1. pyrite-type nickel diarsenide (space group Pa-3): r²SCAN modulus of rigidity 75.3 GPa, Young modulus 189 GPa, Poisson's coefficient ν 0.25, crystal density 7.29 g/cm3, bulk modulus B 127 GPa, A^U 0.62 [experiment: density = 7.24 g/cm³ (pyrite, 298 K)]
2. Pd6Sn2Te (space group P-62m): r²SCAN modulus of rigidity 35.7 GPa, Young modulus 98.4 GPa, Poisson's coefficient ν 0.38, crystal density 10.7 g/cm3, bulk modulus B 129 GPa, A^U 0.24